DFT results

At the r2SCAN level, the (001) surface plane of Ge-III (7.0 Å film, hydrogen-capped) (remark: doubtful: it includes the strain energy of another functional's geometry) shows an E_surf with the bulk solid and H2 molecules as reference states of 0.436 J/m².

According to PBEsol, the (110) surface of zinc-blende SnC [F-43m] (8.9 Å film, hydrogen-capped) has an E_surf with the bulk solid and H2 molecules as reference states of -0.220 J/m².

According to PBEsol, the (11-20) surface of wurtzite SiGe [P63mc] (5.9 Å film, hydrogen-capped) has an E_surf with the bulk solid and H2 molecules as reference states of 0.264 J/m².

At the optB88-vdW level, the (110) surface plane of 3C-SiC [F-43m, cubic] (7.7 Å film, hydrogen-capped) (remark: doubtful: it includes the strain energy of another functional's geometry) shows an E_surf with the bulk solid and H2 molecules as reference states of 0.034 J/m².

At the r2SCAN level, the (10-11) surface plane of lonsdaleite (C) (8.7 Å film, hydrogen-capped) (remark: doubtful: it includes the strain energy of another functional's geometry) shows an E_surf with the bulk solid and H2 molecules as reference states of -0.952 J/m².

At the PBEsol level, the (11-20) surface plane of ordered Si0.5Ge0.25Sn0.25 [R3m, rhombohedral] (6.1 Å film, hydrogen-capped) shows an E_surf with the bulk solid and H2 molecules as reference states of 0.218 J/m².

At the PBEsol level, the (111) surface plane of diamond cubic Si (12.6 Å film, hydrogen-capped) shows an E_surf with the bulk solid and H2 molecules as reference states of 0.147 J/m².

At the PET-OMat-S (machine-learned potential) level, the (110) surface of SnGe [F-43m] (8.6 Å film, hydrogen-capped) shows an E_surf with the bulk solid and H2 molecules as reference states of 0.340 J/m².

According to PBE, the (010) surface plane of SnSi2Ge3 [Imm2, orthorhombic] (12.1 Å film, hydrogen-capped) (remark: doubtful: it includes the strain energy of another functional's geometry) has an E_surf with the bulk solid and H2 molecules as reference states of 0.243 J/m².

At the PBE level, the (11-20) surface of SnSi3 [P3m1] (6.1 Å film, hydrogen-capped) (remark: doubtful: the reference from which the result counts may be unsound) shows an E_surf with the bulk solid and H2 molecules as reference states of 0.112 J/m².

According to LDA, the (001) surface plane of GeSi2 [C2/m, monoclinic] (4.5 Å film, hydrogen-capped) (remark: doubtful: it includes the strain energy of another functional's geometry) has an E_surf with the bulk solid and H2 molecules as reference states of 0.069 J/m².

At the rSCAN level, the (0001) surface plane of hexagonal diamond Sn (7.6 Å film, hydrogen-capped) (remark: doubtful: it includes the strain energy of another functional's geometry) shows an E_surf with the bulk solid and H2 molecules as reference states of 0.365 J/m².